Computed values

formula & space group & case & functional & atomic volume [Å^3/atom] \\
\hline
In3Sc4N7 & I4/mmm, tetragonal & external pressure of 12 GPa & PET-OMAD-S (machine-learned potential) & 11.1 \\